Calculated properties

Calculations on the reaction Ir(cod)(Cp)* + H* → Ir(cod)* + CpH* on Ir(100) (cod: 1,5-cyclooctadiene) with RPBE//rev-vdW-DF2 (remark: the path may rise further; only an estimate, as no saddle converged) yield an activation energy relative to the separately adsorbed reactants of 0.36 eV.